First-principles data

We ran r2SCAN on decohesion at a (111) layer of phosphorus atoms substituting for germanium in Ge (No. 227) (1 P per 4 primitive in-plane unit cells (planar density 1.79 × 10¹⁴ cm⁻²), electrically neutral cell, cleaved between layers initially 2.46 Å apart, P on the relaxed fracture surface) and found that its work function (of the face with P) is 4.92 eV.